Simulation summary

amorphous SiO2/HfO2 with a mixed-oxide dipole layer (75% U, 25% Ac); DFT-r2SCAN (remark: a learned potential made the glass); threshold shift: -0.412 V; added thickness: 3.92 Å; energy per cation from its crystalline oxide: -0.005 eV